First-principles data

Compound; Symmetry; Method; Result
In2AlP2Sb; P3m1; PET-MAD-S 1.6 (machine-learned potential); formation energy -0.3 eV/atom
Na2Ag2ThS4; C2/m; PET-OMat-S (machine-learned potential); bulk modulus 30 GPa
MgNb2Rh3; P4/mmm; DFT-HSE06; density of states within about 0.2 eV of the Fermi level 0.692 states/eV per atom
aluminum orthovanadate; P2/c; DFT-PBEsol; formation energy -2.6 eV/atom